{"formula": "MgPd4P2", "sg": "Cmmm", "xc": "r2SCAN meta-GGA", "remark": "metallic, and in good metals electrons carry most of the heat", "ratio of bulk to shear moduli (K/G)": 4.48, "longitudinal sound velocity [km s⁻¹]": 4.84, "speed of sound (transverse waves) [km s⁻¹]": 2.01, "mean sound velocity v_m [km s⁻¹]": 2.27, "Θ_D [K]": 272, "minimum lattice contribution to the thermal conductivity [W/m·K]": 0.79}
{"formula": "Mo3SCl7", "sg": "Cm", "xc": "r2SCAN+U+rVV10", "effective mass of electrons at an angle of 4° to the crystallographic a axis [m0]": 1.3, "electron effective mass along b [m0]": 3.2, "electron m* at 4° relative to the a–b plane normal [m0]": 11}
{"formula": "Ba2InO3Cl", "sg": "P4/nmm", "xc": "r2SCAN meta-GGA", "average net Bader charge per Ba atom [e]": 1.56, "average net Bader charge per In atom [e]": 1.86, "average net Bader charge per O atom [e]": -1.39, "average net Bader charge per Cl atom [e]": -0.81}
{"formula": "Sc7BCl12", "sg": "R3", "xc": "r2SCAN shifted to the HSE06 gap", "theoretical onset energy in excess of the band gap E_g [eV]": 0.04, "lowest photon energy with direct absorption coefficient α_dir ≥ 10 μm⁻¹ [eV]": 1.08, "ideal PCE at 0.5 μm absorber thickness (direct transitions only) [%]": 29.3}